Calculated properties

a-Ta16.8Si13.7O69.5 / DFT-r2SCAN (remark: a learned potential made the glass) / ε(0): 9.313
amorphous germanium-tellurium-sulfur (34 at.% Ge, 30 at.% Te and 36 at.% S) / DFT-r2SCAN (remark: a learned potential made the glass) / ε(0): 14.630
a-Ge22Ta5.3Ti3.3Al2.3O67.2 / DFT-r2SCAN (remark: a learned potential made the glass) / ε(0): 8.106
amorphous Nb11Te89 oxide / DFT-r2SCAN (remark: a learned potential made the glass) / ε(0): 24.612
a-B21Si15.8O63.2 / DFT-r2SCAN (remark: a learned potential made the glass) / ε(0): 3.545
a-Zn36.5Mg13.5O50 / DFT-r2SCAN (remark: a learned potential made the glass) / ε(0): 10.893
a-Si28.2Y6.2O65.6 / DFT-r2SCAN (remark: a learned potential made the glass) / ε(0): 5.796
a-La19.2Hf14.7Zr3.8O56.2N6.2 / DFT-r2SCAN (remark: a learned potential made the glass) / ε(0): 22.239
a-La2O3 / DFT-r2SCAN (remark: a learned potential made the glass) / low-frequency dielectric constant: 27.33 / optical dielectric constant: 4.31
a-Al21Si11.4Ge4.4O63.2 / DFT-r2SCAN (remark: a learned potential made the glass) / ε(0): 6.700
a-B24.2Mg12.7Ca7O56 / DFT-r2SCAN (remark: a learned potential made the glass) / ε(0): 7.635
a-SiN0.639 (density 2.618 g/cm³) / DFT-r2SCAN (remark: a learned potential made the glass) / ε(0): 12.929
a-Si30.9Ca8.3B4.3O16.4N40.1 / DFT-r2SCAN (remark: a learned potential made the glass) / ε(0): 9.051
amorphous SiO2-Al2O3 (molar ratio 75.8:24.2) / DFT-r2SCAN (remark: a learned potential made the glass) / ε(0): 5.025
amorphous Zr81Al19 oxide / DFT-r2SCAN (remark: a learned potential made the glass) / ε(0): 21.203
amorphous Zr61Nb20Hf19 oxide / DFT-r2SCAN (remark: a learned potential made the glass) / ε(0): 23.683